r2SCAN+rVV10 with independent particles and HSE06's gap predicts that NbOCl2 (niobium oxide dichloride) (space group C2) (gap: HSE06, wavelength: 468, thickness: 500) has an absorption coefficient at 468 nm of 0.47 per μm, a maximum theoretical power conversion efficiency (PCE) of a solar absorber layer 500 nm thick of 13.3 % and an IPA optical dielectric constant of 5.17.